Computed values

| Formula | System | Functional | Remark | Result |
|---|---|---|---|---|
| gas-phase reaction Sn(NEt2)4 + H2O → Sn(NEt2)3(OH) + HNEt2 | - | ωB97M(2)//PBE0-D3(BJ) | not checked against measurements | ΔH_298K for the reaction -34.4 kJ/mol |
| [Cu(C₂O₄)(OH)(H₂O)₂]- (solvent: water) | square pyramidal, doublet, ligand bound by 2 carboxyl O; ligand, in any protonation state: oxalate | B3LYP-D4/C-PCM with 12 explicit outer waters | - | average Cu–O(carboxyl) bond length 1.998 angstrom; mean Cu–O(hydroxo) distance 1.935 angstrom; mean copper–oxygen distance for inner-sphere water ligands 2.197 angstrom; number of solute–outer water hydrogen bonds with the solute as donor 5; number of solute–outer water hydrogen bonds with the solute as acceptor 7 |
| hydrogen-terminated 4H-SiC(0001) surface with one H bonded to each topmost Si | reaction Si-H* + MoO2Cl2 → Si-Cl* + MoHO2Cl, 0.98 nm² supercell | ωB97M-V//r²SCAN+rVV10 | not checked against measurements; on the hexagonally stacked one of this polytype's two terraces | final-state energy with products adsorbed, relative to reactants at infinite separation -0.16 eV; overall energy change of reaction from isolated reactants to isolated products 0.15 eV; gaseous product desorption energy 0.31 eV |
| the reaction Ta(NH2)Cl4* → Ta(NH2)Cl3* + Cl* on N-terminated ε-TaN(10-11) | - | harmonic transition-state theory on rev-vdW-DF2 | this method missed its lab check on barriers; a bond is so stretched that an adsorbate may be little more than its pieces | lg(k_fwd/s⁻¹) at 200 °C 11.8; lg(k_fwd/s⁻¹) at 300 °C 11.9; lg(k_fwd/s⁻¹) at 400 °C 12.0 |
| alpha-cristobalite SiO₂ (101) surface, single silanol coverage 4.9 /nm² | reaction O-Sn(NMe2)3* + OH → O-Sn(NMe2)2(NMeCH2)* + H2O (hydrogen abstraction by a radical; following O-H* + Sn(NMe2)4 → O-Sn(NMe2)3* + HNMe2; the grafted Sn is bonded to one O of the surface), 1.63 nm² surface cell | RPBE//r²SCAN+rVV10 | not checked against measurements; depends on whether the radical takes a hydrogen bond; the surface has already gained unpaired spins | activation energy from the adsorbed state 0.45 eV; overall kinetic barrier for reaction and desorption (largest cumulative climb between any state and a later one) 0.45 eV |
| Al in place of Hf at the 180° domain wall on (100) in polar orthorhombic (Pca21) Hf0.5Zr0.5O2 | with the tetragonal pattern kept and the polar layers in register, cations ordered in planes that alternate along c, charge -1, defect at (0, 0, 0) of the non-polar parent's cell, one defect per 51 Å² of wall, wall moving with oxygen staying in its cation tetrahedron | HSE06 on r²SCAN+rVV10 geometries | not checked against measurements; depends on the cell's width | DW migration barrier, defect-free, same wall area 0.297 eV |
| the reaction Zn(C2H5)2F* + MoF5* → Mo(C2H5)F5* + Zn(C2H5)F* on Mo(110) | - | harmonic transition-state theory on optB88-vdW//rev-vdW-DF2 | the same calculation in rev-vdW-DF2 missed its lab check on barriers; a bond is so stretched that an adsorbate may be little more than its pieces; the barrier may be far too high, as the path may not begin at the reactant's lowest pose; only an estimate, as no saddle converged; a reactant or product has no intact minimum | log10 of the site-normalized forward rate constant in s⁻¹ at unit coverages, 200 °C 3.1; log10 of the site-normalized forward rate constant in s⁻¹ at unit coverages, 300 °C 4.7; log10 of the site-normalized forward rate constant in s⁻¹ at unit coverages, 400 °C 5.9 |
| surface reaction CH₂OH_ads → CHOH_ads + H_ads on single-crystal Ru(0001) | - | rev-vdW-DF2 | - | breaking C-H bond distance at the TS 1.58 angstrom; magnitude of the imaginary vibrational wavenumber at the saddle point, slab kept rigid 808 cm⁻¹; net QTAIM charge on the adsorbate in the transition state -0.35 e; ZPE correction to the forward barrier -0.12 eV |
| clean copper (111) surface | ordered monolayer of C6H6O (R-OH → RO* + ½ H2, R = phenyl), coverage 5.21 molecules nm⁻², 2 per surface cell | rev-vdW-DF2 | this kind of calculation missed its lab check | d_SAM (top uncoated-surface atom to top adsorbate atom, excl. H) 5.6 angstrom |
| C/bcc-W(110) (7.9 atoms nm⁻², randomly deposited, then annealed) | mean of 2 realizations, slab cross-section 114 Å² | PBEsol + Boltzmann transport | the same calculation in r2SCAN missed its lab check | surface diffuseness 1 − p (0 = fully specular) 0.729; excess resistivity × film thickness per surface, thick-film limit, mean over current directions 9.78 μΩ cm nm; one surface's contribution to (ρ − ρ0)d in a thick film with current along [001] 11.85 μΩ cm nm; one surface's contribution to (ρ − ρ0)d in a thick film with current along [11̄0] 7.72 μΩ cm nm |
| Si(CH₃)(OSiH₃)₃ + HF → SiF(CH₃)(OSiH₃)₂ + SiH₃(OH) (in water) | pure water as a continuum only, non-dissociated solutes at 1 mol/L | ωB97M-V/C-PCM//B3LYP-D4 | checked against only a few measurements | ΔG at 25 °C -27.6 kJ/mol |
| Sn segregated at the Σ5 (310)[001] symmetric tilt grain boundary in fcc Au | substitutional at the most open Au site, one solute per 0.54 nm² | r2SCAN | this method missed its lab check | segregation energy relative to a substitutional site in bulk Au (negative = favorable segregation) -0.58 eV |
| formation of cyclo[C(CH₂CH₃)CH₂CH₂CHCH]* and H* from cyclo[C(CH₂CH₃)CH₂CH₂CH₂CH]* on the Si termination of IrSi(011) (lattice constants b < a < c) | - | r²SCAN+rVV10//rev-vdW-DF2 | the same calculation in rev-vdW-DF2 missed its lab check | ETS − EIS, with the adsorbed reactant as initial state 0.76 eV; apparent activation energy relative to the gas-phase reactant -0.70 eV |
| clean a-InGaZnO₄ slab | Cl atom (in Cl2HSi; bonded to Si, and to Zn of the surface) of reacted SiHCl3 (split into Cl2HSi (on O and Zn) and Cl (on Ga)), θ = 0.86 nm⁻² | HSE06 ΔSCF on r²SCAN+rVV10 geometries | not checked against measurements; one small patch, and a learned potential made the glass; other products may be lower | ΔEB(Cl 2p3/2) relative to Si-bonded Cl in SiHCl₃ gas -0.22 eV |
| reaction 2 Ni(CH2CHCH2)Cp(g) + SiHCl3(g) + 3/5 H2(g) → Ni2Si(s) + 16/5 CpH(g) + 3 HCl(g) | - | RPBE//rev-vdW-DF2 | this method missed its lab check, putting depositions too far uphill | ΔE_rxn (electronic) 0.13 eV; reaction Gibbs energy at 200 °C with all gaseous species at partial pressures of 1 bar -1.72 eV; reaction Gibbs energy at 300 °C with all gaseous species at partial pressures of 1 bar -2.07 eV; reaction Gibbs energy at 400 °C with all gaseous species at partial pressures of 1 bar -2.42 eV |
| amorphous In-Ga-Zn oxide (In:Ga:Zn = 1:3:6) | Zn atom (bonded to 4 O; 3.38 Å from the defect) at interstitial H (charge -1; as a hydroxyl; nearest metals Zn at 2.5 Å, Zn at 2.6 Å, Zn at 2.7 Å, Ga at 2.8 Å and Ga at 2.8 Å) | r2SCAN | not checked against measurements; a learned potential made the glass; metals trap two of the electrons, and in HSE06 such forms are almost never as stable as charge +1; without the cell's charged background, about 0.2 eV higher per unit of positive charge; with the core hole its sign may differ | Zn 1s BE shift (initial state only) vs. mean Zn BE of the defect-free film -0.20 eV; Zn 1s binding energy shift without final-state effects, relative to the same atom in the absence of the defect 0.04 eV |
| elementary step CH₃CH₂CO* + O* → CH₃CHCO* + OH* on Co(0001) | - | harmonic transition-state theory on RPBE//rev-vdW-DF2 | - | log10 of the site-normalized forward rate constant in s⁻¹ at unit coverages, 200 °C 0.3; log10 of the site-normalized forward rate constant in s⁻¹ at unit coverages, 300 °C 2.5; log10 of the site-normalized forward rate constant in s⁻¹ at unit coverages, 400 °C 4.1; log10 of the site-normalized backward rate constant in s⁻¹ at unit coverages, 300 °C 6.6 |
| S substituting for Mo at the metastable form of the coincidence interface of tetragonal MoSi2(110) with O-terminated α-quartz SiO2(0001) | 1 solute per 1.59 nm², 9:7 surface unit cell match, twist angle 19°, SiO₂ strain 4.4% and 4% | PBEsol | not checked against measurements; an idealized interface, with no sites tried inside the SiO2; the partner has distorted; the clean interface may be only metastable; the solute relaxes over 1 Å off that site | solute binding energy at the most stable site relative to a substitutional site in bulk MoSi₂, negative if bound -6.10 eV |
| isolated Co⁰–Co⁰ atom pair | minimum-energy electronic state among those found | scalar-relativistic r²SCAN | - | HOMO energy at 2 Å -4.37 eV |
| amorphous indium gallium zinc oxide with an atomic ratio of In:Ga:Zn = 4:2:3 | Zn atom (bonded to 4 O; 2.46 Å from the defect) at interstitial H (charge +1; as a hydroxyl; nearest metals Zn at 2.5 Å, In at 2.6 Å, Ga at 2.6 Å, In at 3.3 Å and Ga at 3.4 Å) | r2SCAN | not checked against measurements; a learned potential made the glass; includes a lasting rearrangement of the glass; without the cell's charged background, about 0.2 eV higher per unit of positive charge; with the core hole its sign may differ | Zn 1s BE shift (initial state only) vs. mean Zn BE of the defect-free film 0.21 eV; Zn 1s binding energy shift without final-state effects, relative to the same atom in the absence of the defect -0.14 eV |
| reconstruction of the clean β-phase Ga₂O₃ (010) face, with 5.1 O removed per nm² and 2 Br put in place of each | reaction O(surface) + 2 HBr(g) → 2 Br(surface) + H2O(g), 1.37 nm² surface cell | rev-vdW-DF2//r²SCAN+rVV10 | not checked against measurements; a rebuilt layer, which a real surface needn't reach | mean reaction energy between zero coverage and this coverage -1.83 eV; mean ΔE_rxn from 2.9 nm⁻² up to this coverage -1.06 eV |
| pristine TiN(100) | surface Ti atom (bonded to 5 N, and to F of the adsorbate; 0.2 Å above the adsorbate-free surface's top heavy atom; one of 3 alike) beside reacted ClF3 (split into Cl (on Ti) and 3 × F (on Ti)), θ = 0.86 nm⁻² | RPBE ΔSCF on r²SCAN+rVV10 geometries | its lab check passed, but had no case like this; other products may be lower | Ti 2p3/2 binding energy shift relative to the substrate peak 0.90 eV |
| SiHF3 adsorbed on Rh(111) | - | r²SCAN+rVV10//rev-vdW-DF2 | the same calculation in rev-vdW-DF2 missed its lab check on binding energies; some starts fell apart, so it may be short-lived; the slab's lower magnetic state isn't used | ΔG_ads (harmonic approximation, 200 °C, 10 Pa) 0.75 eV; ΔG_ads (harmonic approximation, 300 °C, 10 Pa) 0.96 eV; ΔG_ads (harmonic approximation, 400 °C, 10 Pa) 1.17 eV |
| amorphous HfO₂ with 6.7 OH per 100 Å² of surface | reaction O-H* + HfCp(NMe2)3 → O-Hf(C5H5)(NMe2)2* + HNMe2 (HfCp(NMe2)3 = (cyclopentadienyl)tris(dimethylamido)hafnium) at a full inhibitor layer of trichloro(propyl)silane (bound by Si(nPr)Cl3 + H* → SiC3H7Cl2* + HCl; 2.5 per nm²), surface cell area 1.19 nm², p = 10 Pa | transition-state theory on optB88-vdW//r²SCAN+rVV10 | not checked against measurements; a higher saddle may lie on the way; a spectator ligand has slipped on or left its metal; an unconfirmed saddle; one patch of a glass that a learned potential made; with estimated vibrations | Arrhenius activation energy of the reaction from the adsorbed state at 250 °C 2.62 eV; log10[k(250 °C)/s⁻¹] for the adsorbed precursor state reacting -17.2; log kb (base 10, backward reaction, s⁻¹) at 250 °C 8.2; log10 of the reactive sticking coefficient at 250 °C -27.0 |